First-principles data

At the RPBE//r2SCAN+rVV10 level, the reaction Ni(CO)* + CO(g) → Ni(CO)2* at the added Ni atom (originally bonded to 4 Cl) on NiCl2(10-14) slab with one more NiCl2 unit (1.44 nm² surface cell) (remark: not checked against measurements; another spin state is close in energy; its electronic state is in doubt) shows a reaction energy of the ligand's uptake of -0.62 eV.
At the rev-vdW-DF2//r2SCAN+rVV10 level, the reaction Rh(HCOO)* + HCOOH(g) → Rh(HCOO)2* + 0.5 H2(g) at the added Rh atom (originally bonded to 3 Rh) on adatom-bearing Rh(111) (1.55 nm² surface cell) (remark: not checked against measurements; its electronic state is in doubt; r2SCAN+rVV10's magnetism here may be an artefact) shows a reaction energy of the ligand's uptake of -0.83 eV.
At the RPBE//r2SCAN+rVV10 level, the reaction HfH2* + Cl* + H2(g) → HfH3* + HCl(g) at a top Hf atom (originally bonded to 4 O and 3 Cl) on chlorinated monoclinic HfO2(-111), with 9.2 Cl per nm² (1.31 nm² cell) (remark: not checked against measurements; includes the strain of a crowded layer; may include a rearrangement of the surface) shows a reaction energy of the ligand's uptake of 0.44 eV.
At the rev-vdW-DF2//r2SCAN+rVV10 level, the reaction Mg* + F* + HCOOH(g) → Mg(HCOO)* + HF(g) at a top Mg atom (originally bonded to 5 F) on MgF2 (110) (1.58 nm² surface cell) (remark: not checked against measurements) shows a reaction energy of the ligand's uptake of -0.28 eV.
At the ωB97M-V//r2SCAN+rVV10 level, the reaction Al* + F* + H(Me2amd)(g) → Al(Me2amd)* + HF(g) (Me2amd = N,N'-dimethylacetamidinate) at a top Al atom (originally bonded to 5 F) on (11-20) face of alpha-AlF3 (1.39 nm² surface cell) (remark: not checked against measurements) shows a reaction energy of the ligand's uptake of -0.96 eV.
At the r2SCAN+rVV10 level, the reaction Sn(CH3)3* + F* + Al(CH3)3(g) → Sn(CH3)4* + AlF(CH3)2(g) at a top Sn atom (originally bonded to 5 O and 1 F) on fluorinated rutile SnO2(110) surface with F coverage of 9.3 nm⁻² (1.29 nm² surface cell) (remark: not checked against measurements; a state may be metastable; sensitive to the slab's thickness; the last uptake includes an O atom's return to its site) shows a reaction energy of the ligand's uptake of 0.58 eV.
At the ωB97M-V//r2SCAN+rVV10 level, the reaction Zn* + F* + CH3OH(g) → Zn(OCH3)* + HF(g) at a top Zn atom (originally bonded to 5 F) on ZnF2(110) (1.65 nm² cell) (remark: not checked against measurements) shows a reaction energy of the ligand's uptake of 0.00 eV.
At the RPBE//r2SCAN+rVV10 level, the reaction Ga* + F* + SiCl4(g) → GaCl* + SiFCl3(g) at a top Ga atom (originally bonded to 3 N and 3 F) on GaN(0001), with three F for every four top Ga atoms (1.40 nm² cell) (remark: not checked against measurements; the polar slab has an unscreened field) shows a reaction energy of the ligand's uptake of -0.77 eV.
At the RPBE//r2SCAN+rVV10 level, the reaction LaCl2* + F* + HCl(g) → LaCl3* + HF(g) at a top La atom (originally bonded to 9 F) on LaF3 (0001) (1.33 nm² surface cell) (remark: not checked against measurements) shows a reaction energy of the ligand's uptake of 0.10 eV.
According to rev-vdW-DF2//r2SCAN+rVV10, the reaction HfBr2* + F* + HBr(g) → HfBr3* + HF(g) at the added Hf atom (originally bonded to 6 F) on HfF4(100) slab with one more HfF4 unit (1.52 nm² surface cell) (remark: not checked against measurements) has a reaction energy of the ligand's uptake of 0.31 eV.
At the rev-vdW-DF2//r2SCAN+rVV10 level, the reaction Zr* + F* + Zn(C2H5)2(g) → Zr(C2H5)* + ZnF(C2H5)(g) at a top Zr atom (originally bonded to 6 F) on β-phase ZrF4(100) (1.54 nm² surface cell) (remark: not checked against measurements) shows a reaction energy of the ligand's uptake of 0.88 eV.
According to ωB97M-V//r2SCAN+rVV10, the reaction Li* + F* + CH3OH(g) → Li(OCH3)* + HF(g) at a top Li atom (originally bonded to 5 F) on LiF (100) (1.18 nm² surface cell) (remark: not checked against measurements) has a reaction energy of the ligand's uptake of 1.00 eV.
At the ωB97M-V//r2SCAN+rVV10 level, the reaction Y(acac)* + F* + Hacac(g) → Y(acac)2* + HF(g) at a top Y atom (originally bonded to 8 F) on YF3(010) (1.66 nm² cell) (remark: not checked against measurements; a state may be metastable) shows a reaction energy of the ligand's uptake of -0.07 eV.
According to ωB97M-V//r2SCAN+rVV10, the reaction Al* + F* + Hdmae(g) → Al(dmae)* + HF(g) (dmae = 2-dimethylaminoethoxide) at a top Al atom (originally bonded to 3 O and 3 F) on fluorine-passivated α-Al2O3(0001) with 15.3 fluorine atoms per nm² (1.37 nm² surface cell) (remark: not checked against measurements) has a reaction energy of the ligand's uptake of -0.05 eV.
According to ωB97M-V//r2SCAN+rVV10, the reaction Sn* + F* + SiI4(g) → SnI* + SiFI3(g) at a top Sn atom (originally bonded to 6 F) on SnF4(001) (1.65 nm² cell) (remark: not checked against measurements) has a reaction energy of the ligand's uptake of -1.29 eV.
At the RPBE//r2SCAN+rVV10 level, the reaction HfCl* + F* + SiCl4(g) → HfCl2* + SiFCl3(g) at a top Hf atom (originally bonded to already come out onto the surface, 6.3 Å from its site, and has 6 F) on fluorinated monoclinic HfO2(-111), with 18.3 F per nm² (in a rebuilt form of the surface, 1.31 nm² cell) (remark: not checked against measurements; the surface has many rebuilt forms, and lower ones may exist; the surface is metastable, as it has a lower form) shows a reaction energy of the ligand's uptake of -0.15 eV.
At the r2SCAN+rVV10 level, the reaction Zn* + NH3(g) → Zn(NH3)* at a top Zn atom (originally bonded to 4 F and 1 O) on fluorinated wurtzite ZnO(10-10) with 11.9 F/nm² (1.34 nm² surface cell) (remark: not checked against measurements; the surface is metastable, as it has a lower form) shows a reaction energy of the ligand's uptake of -1.15 eV.
According to ωB97M-V//r2SCAN+rVV10, the reaction AlCl* + F* + HCl(g) → AlCl2* + HF(g) at a top Al atom (originally bonded to 4 F and 2 O) on AlOF (amorphous) (rebuilt surface structure, A_cell = 1.39 nm²) (remark: not checked against measurements; a state may be metastable; one site of one small amorphous model) has a reaction energy of the ligand's uptake of 0.40 eV.
At the r2SCAN+rVV10 level, the reaction Ga(CH3)* + F* + Al(CH3)3(g) → Ga(CH3)2* + AlF(CH3)2(g) at a top Ga atom (originally bonded to 3 F and 2 O) on fluorinated β-Ga2O3(010) with 11.6 F/nm² (1.37 nm² surface cell) (remark: not checked against measurements; a state may be metastable; the surface is metastable, as it has a lower form) shows a reaction energy of the ligand's uptake of 0.15 eV.
According to RPBE//r2SCAN+rVV10, the reaction Co(PEt3)* + PEt3(g) → Co(PEt3)2* at a top Co atom (originally bonded to 5 Cl) on CoCl2 (10-14) (1.49 nm² surface cell) (remark: not checked against measurements; another spin state is close in energy; crowded by its periodic images) has a reaction energy of the ligand's uptake of 0.19 eV.
At the ωB97M-V//r2SCAN+rVV10 level, the reaction Sr* + F* + SiH4(g) → SrH* + SiH3F(g) at a top Sr atom (originally bonded to 7 F) on SrF2 (111) (1.29 nm² surface cell) (remark: not checked against measurements) shows a reaction energy of the ligand's uptake of 1.29 eV.
At the r2SCAN+rVV10 level, the reaction Zn* + Cl* + CH3OH(g) → Zn(OCH3)* + HCl(g) at a top Zn atom (originally bonded to 4 Cl) on (100) face of ZnCl2 in the δ phase (1.82 nm² surface cell) (remark: not checked against measurements) shows a reaction energy of the ligand's uptake of 0.57 eV.
At the rev-vdW-DF2//r2SCAN+rVV10 level, the reaction Ga* + F* + Hacac(g) → Ga(acac)* + HF(g) at the added Ga atom (originally bonded to 6 F) on GaF3(01-12) slab with one more GaF3 unit (2.01 nm² surface cell) (remark: not checked against measurements) shows a reaction energy of the ligand's uptake of -0.68 eV.
According to rev-vdW-DF2//r2SCAN+rVV10, the reaction Ca(hfac)* + F* + Hhfac(g) → Ca(hfac)2* + HF(g) at a top Ca atom (originally bonded to 7 F) on CaF2 (111) (1.52 nm² surface cell) (remark: not checked against measurements) has a reaction energy of the ligand's uptake of 0.01 eV.